Computed values

| Formula | Case | Theory | Remark | Core-level F 1s binding-energy shift (relative to F bonded to C in gaseous CHF3) [eV] |
|---|---|---|---|---|
| F-terminated m-HfO<sub>2</sub>(-111) (18.3 F nm⁻²) | F atom (bonded to C, and to Hf of the surface) of intact adsorbed CHF3, coverage 0.76 × 10¹⁴ cm⁻² | HSE06 ΔSCF on r2SCAN+rVV10 geometries | not checked against measurements; the surface is metastable, as it has a lower form | -0.36 |